Eu₂HgIn (Fm-3m) | DFT-PBEsol | computed VBM–CBM gap 0.00 eV
ZrHf₃O₈ (I-42d) | MACE-MPA-0 (machine-learned potential) | G_Hill 42.54 GPa | polycrystalline Young's modulus (Hill) 117.3 GPa | maximum phonon frequency at Γ (simulation cell) 702.6 cm-1 | relative energy vs. P-4m2 ordering 0.495 meV atom⁻¹ | ν (Hill average) 0.379 | polycrystalline longitudinal sound velocity 5.498 km/s